Si-doped AlN (P63mc, 1.39% of Al sites substituted, 6.7×10²⁰ cm⁻³), q = 0 dopants in a periodic supercell, undoped-host r2SCAN lattice parameters, site symmetry Cs, scalar-relativistic by LAK on r2SCAN geometries (remark: not checked against measurements; another form is close in energy, and other methods may prefer it) => calculated average majority-spin in-gap impurity band energy relative to the VBM 4.25 eV, calculated low-energy edge of the spin-majority impurity band (IB) in the forbidden gap, measured from the VB top 4.17 eV, calculated highest energy of the dopant-induced gap band in the majority spin channel with respect to the VBM 4.28 eV, electron occupancy of the in-gap impurity band in the majority-spin channel 100 %, projection of the spin-up (majority) in-gap impurity band onto the Si atom 19 %, fraction of the majority-spin in-gap impurity band localized on the nearest neighbors of Si 31 %
crystalline InP (F-43m) containing 6.25 Pb_In impurities per hundred In sites (1.2×10²¹ cm⁻³), neutral dopants in a periodic supercell, lattice constants fixed at the undoped r2SCAN+rVV10 values, without SOC by HSE06 on r2SCAN geometries (remark: not checked against measurements; its carriers are neither clearly free nor bound) => calculated average majority-spin in-gap impurity band energy relative to the VBM 1.14 eV, calculated low-energy edge of the spin-majority impurity band (IB) in the forbidden gap, measured from the VB top 0.71 eV, calculated highest energy of the dopant-induced gap band in the majority spin channel with respect to the VBM 1.21 eV, electron occupancy of the in-gap impurity band in the majority-spin channel 100 %, projection of the spin-up (majority) in-gap impurity band onto the Pb atom 28 %, fraction of the majority-spin in-gap impurity band localized on the nearest neighbors of Pb 49 %
InGaZnO4 (R3m) with Se on 11.1% of the Ga sites (1.4×10²¹ cm⁻³), crystal with Ga and Zn in separate layers, periodic array of neutral dopants, at the undoped r2SCAN lattice, site symmetry m, no spin-orbit coupling by LAK on r2SCAN geometries (remark: not checked against measurements; another form is close in energy, and other methods may prefer it) => calculated average majority-spin in-gap impurity band energy relative to the VBM 0.81 eV, calculated low-energy edge of the spin-majority impurity band (IB) in the forbidden gap, measured from the VB top 0.77 eV, calculated highest energy of the dopant-induced gap band in the majority spin channel with respect to the VBM 0.85 eV, electron occupancy of the in-gap impurity band in the majority-spin channel 100 %, projection of the spin-up (majority) in-gap impurity band onto the Se atom 42 %, fraction of the majority-spin in-gap impurity band localized on the nearest neighbors of Se 37 %
F-43m phase of SiGe with V-for-Si substitution at 6.25% of the Si positions (doping level 1.5×10²¹ cm⁻³), ordered alloy, periodically repeated neutral dopants, lattice constants fixed at the undoped r2SCAN values, no SOC by TASK on r2SCAN geometries (remark: not checked against measurements) => calculated average majority-spin in-gap impurity band energy relative to the VBM 1.18 eV, calculated low-energy edge of the spin-majority impurity band (IB) in the forbidden gap, measured from the VB top 1.05 eV, calculated highest energy of the dopant-induced gap band in the majority spin channel with respect to the VBM 1.50 eV, electron occupancy of the in-gap impurity band in the majority-spin channel 0.0 %, projection of the spin-up (majority) in-gap impurity band onto the V atom 59 %, fraction of the majority-spin in-gap impurity band localized on the nearest neighbors of V 12 %
P3̅m1 HfS₂ with V at 3.1×10²⁰ cm⁻³ on 2.08% of Hf sites, layered crystal in bulk form, neutral dopant superlattice, r2SCAN+rVV10 cell parameters of the undoped host, SOC excluded by LAK on r2SCAN+rVV10 geometries (remark: not checked against measurements) => calculated average majority-spin in-gap impurity band energy relative to the VBM 0.70 eV, calculated low-energy edge of the spin-majority impurity band (IB) in the forbidden gap, measured from the VB top 0.68 eV, calculated highest energy of the dopant-induced gap band in the majority spin channel with respect to the VBM 0.73 eV, electron occupancy of the in-gap impurity band in the majority-spin channel 0.0 %, projection of the spin-up (majority) in-gap impurity band onto the V atom 80 %, fraction of the majority-spin in-gap impurity band localized on the nearest neighbors of V 12 %
F-doped 2H-MoS₂ (P63/mmc, 6.25% of S sites substituted, 2.3×10²¹ cm⁻³), bulk layered crystal, periodic neutral dopants, undoped r2SCAN+rVV10 lattice, site symmetry m, no SOC by r2SCAN on r2SCAN+rVV10 geometries (remark: not checked against measurements; another form is close in energy, and other methods may prefer it) => calculated average majority-spin in-gap impurity band energy relative to the VBM 0.21 eV, calculated low-energy edge of the spin-majority impurity band (IB) in the forbidden gap, measured from the VB top 0.08 eV, calculated highest energy of the dopant-induced gap band in the majority spin channel with respect to the VBM 0.38 eV, electron occupancy of the in-gap impurity band in the majority-spin channel 100 %, projection of the spin-up (majority) in-gap impurity band onto the F atom 6 %, fraction of the majority-spin in-gap impurity band localized on the nearest neighbors of F 75 %
GaN (P63mc) with Pb on 2.78% of the Ga sites (1.2×10²¹ cm⁻³), periodic array of neutral dopants, at the undoped r2SCAN lattice, no spin-orbit coupling by TASK on r2SCAN geometries (remark: not checked against measurements) => calculated average majority-spin in-gap impurity band energy relative to the VBM 2.19 eV, calculated low-energy edge of the spin-majority impurity band (IB) in the forbidden gap, measured from the VB top 1.86 eV, calculated highest energy of the dopant-induced gap band in the majority spin channel with respect to the VBM 2.26 eV, electron occupancy of the in-gap impurity band in the majority-spin channel 100 %, projection of the spin-up (majority) in-gap impurity band onto the Pb atom 32 %, fraction of the majority-spin in-gap impurity band localized on the nearest neighbors of Pb 53 %
Ge-substituted AlP (F-43m, 1.56% Ge occupancy on the P site, 3.8×10²⁰ cm⁻³), without spin-orbit coupling, r2SCAN cell size and shape kept as before doping, periodically spaced neutral dopants, local point group 3m by TASK on r2SCAN geometries (remark: not checked against measurements; another form is close in energy, and other methods may prefer it; the valence band edge is ill-defined) => calculated average majority-spin in-gap impurity band energy relative to the VBM 0.11 eV, calculated low-energy edge of the spin-majority impurity band (IB) in the forbidden gap, measured from the VB top -0.02 eV, calculated highest energy of the dopant-induced gap band in the majority spin channel with respect to the VBM 0.23 eV, electron occupancy of the in-gap impurity band in the majority-spin channel 100 %, projection of the spin-up (majority) in-gap impurity band onto the Ge atom 25 %, fraction of the majority-spin in-gap impurity band localized on the nearest neighbors of Ge 11 %
InAlP₂ (P-4m2) doped with germanium to 6.8×10²⁰ cm⁻³ (6.25% of the indium sites), ordered alloy, periodically repeated neutral dopants, lattice constants fixed at the undoped r2SCAN values, no SOC by DFT (r2SCAN) (remark: not checked against measurements) => calculated average majority-spin in-gap impurity band energy relative to the VBM 1.60 eV, calculated low-energy edge of the spin-majority impurity band (IB) in the forbidden gap, measured from the VB top 1.43 eV, calculated highest energy of the dopant-induced gap band in the majority spin channel with respect to the VBM 1.67 eV, electron occupancy of the in-gap impurity band in the majority-spin channel 97 %, projection of the spin-up (majority) in-gap impurity band onto the Ge atom 27 %, fraction of the majority-spin in-gap impurity band localized on the nearest neighbors of Ge 41 %
2H-phase MoS₂ (P63/mmc) with 2.08% Cl-for-S substitution (dopant concentration 7.7×10²⁰ cm⁻³), bulk layered crystal, periodic neutral dopants, undoped r2SCAN+rVV10 lattice, site symmetry m, no SOC by r2SCAN on r2SCAN+rVV10 geometries (remark: not checked against measurements; another form is close in energy, and other methods may prefer it) => calculated average majority-spin in-gap impurity band energy relative to the VBM 0.65 eV, calculated low-energy edge of the spin-majority impurity band (IB) in the forbidden gap, measured from the VB top 0.52 eV, calculated highest energy of the dopant-induced gap band in the majority spin channel with respect to the VBM 0.70 eV, electron occupancy of the in-gap impurity band in the majority-spin channel 100 %, projection of the spin-up (majority) in-gap impurity band onto the Cl atom 10 %, fraction of the majority-spin in-gap impurity band localized on the nearest neighbors of Cl 62 %
α-Ga₂O₃ (R-3c) doped with Ti on 6.25% of the Ga sites (2.6×10²¹ cm⁻³), neutral dopants repeated periodically, r2SCAN lattice constants of the undoped host, site symmetry 1, SOC neglected by HSE06 on r2SCAN geometries (remark: not checked against measurements; another form is close in energy, and other methods may prefer it) => calculated average majority-spin in-gap impurity band energy relative to the VBM 3.28 eV, calculated low-energy edge of the spin-majority impurity band (IB) in the forbidden gap, measured from the VB top 3.26 eV, calculated highest energy of the dopant-induced gap band in the majority spin channel with respect to the VBM 3.29 eV, electron occupancy of the in-gap impurity band in the majority-spin channel 100 %, projection of the spin-up (majority) in-gap impurity band onto the Ti atom 86 %, fraction of the majority-spin in-gap impurity band localized on the nearest neighbors of Ti 8 %